Simulation summary

compound	space group	system	functional	remark	ΔE_sub [eV]
MoSTe	-	Te-site Br in a sheet, site fraction 1/12	DFT (LDA)	doubtful: it includes the strain energy of another functional's geometry	0.08
Ir2CoSi6	P-3m1	Si-site Ga (next to 4 Ir and 6 Si), site fraction 1/24	MACE-MPA-0 (machine-learned potential)	-	0.04
CsCl-type CaHg	Pm-3m	Al substituting for Hg, 1 in 16	DFT-PBEsol	-	0.90
tetragonal SrSi2	-	Sr-site La, site fraction 1/10	TPSS	doubtful: it includes the strain energy of another functional's geometry	-0.95
WS2	-	Mo substituting for W in a sheet, 1 in 12	DFT-r2SCAN	doubtful: it includes the strain energy of another functional's geometry	-0.23
GeC	Cm	Ge-site Sb (site 5 of 5), site fraction 1/15	r²SCAN+rVV10	doubtful: it includes the strain energy of another functional's geometry	3.38
face-centered cubic Ir	-	substitutional Fe atom, site fraction 1/27	DFT-PBE	-	-0.27
Cr4AlCuS8	I-4m2	Cr-site Mn, site fraction 1/8	SevenNet-l3i5 (machine-learned potential)	-	0.58
Ga2SeS	P-6m2	S-site Cl, site fraction 1/8	DFT (LDA)	doubtful: it includes the strain energy of another functional's geometry	0.80
α-Li3N	-	Li-site Cd (6-fold site), site fraction 1/24	DFT-PBEsol	-	2.22
RuNiAl2	Fm-3m	Pt substituting for Ni, 1 in 8	DFT-PBE	-	-0.77
Al2GaPAs2	P3m1	As-site S (next to 4 Al), site fraction 1/8	DFT-PBEsol	-	-0.02